Formula  System  Method  Remark  Nickel 2p3/2 core-electron binding energy shift (ΔCEBE) from the same level in the substrate [eV]
bare (010) surface of NiSi (space group Pnma, b < a and b < c)  surface Ni atom (bonded to H and 4 Si, and to Si of the adsorbate; 0.3 Å above the adsorbate-free surface's top heavy atom) beside intact adsorbed SiH(NMe2)3, coverage 0.89 per nm²  RPBE ΔSCF on r2SCAN+rVV10 geometries  its lab check passed, but had no case like this; the thin slab distorts; the surface is metastable, as it has a lower form; at best metastable, as a reacted form is lower  0.06